Calculated properties

CO$_{2}$ (R$\bar{3}$c)
functional: G₀W₀@r²SCAN
smallest direct bandgap in single-shot GW (G₀W₀) with spin–orbit effects: 11.32 eV
computed difference between the direct and fundamental band gaps (G0W0+SOC): 0.11 eV

Ca2Ni3Ge2 (Pmma)
functional: r2SCAN meta-GGA
mean atomic volume: 18 A^3/atom

YCrO$_{4}$F (C2/m), neutral missing Cr atom, Cr-rich regime
functional: r2SCAN meta-GGA
formation energy E$_{f}$: 10.2 eV

Hf$_{3}$GeO$_{8}$ (I$\bar{4}$2m)
functional: DD-r²SCANH with spin-orbit coupling
DD-r²SCANH E$_{g}$(min. direct) − E$_{g}$(fundamental): 0.14 eV

GaTeBr (Pnnm)
functional: r²SCAN+rVV10
mean atomic volume: 31 A^3/atom

La$_{4}$Bi$_{3}$Br (I4/mmm)
functional: r²SCAN+rVV10
enthalpy of formation: -1.4 eV/atom

LiIrCu (C2/m)
functional: r2SCAN meta-GGA
mean atomic volume: 13 A^3/atom

Y$_{2}$Cd$_{3}$In$_{3}$ (Pmmm)
functional: r2SCAN meta-GGA
magnetic moment per atom: 0.0 μ_B/atom

ZrTa$_{3}$C$_{4}$(001) (I4/mmm), sites: 1
functional: RPA, on RPBE's structures
adsorption energy of CO in the random phase approximation: -0.62 eV

ScFeGe (P$\bar{6}$2m)
functional: r2SCAN meta-GGA
mean atomic volume: 16 A^3/atom

β-MoSi$_{2}$
functional: HSE06 hybrid DFT
computed direct gap E$_{g}$^dir: 1.11 eV
computed fundamental gap including spin–orbit effects: 0.53 eV
density: 6.39 g/cm³
formation energy ΔE$_{cp}$ relative to the most competing phases: 32 meV atom⁻¹
measured: density = 6.32 g/cm³ (β, CrSi2 type)

Zr8C4O (P-4m2)
functional: r2SCAN meta-GGA
shear elastic modulus: 107 GPa
E-modulus: 264 GPa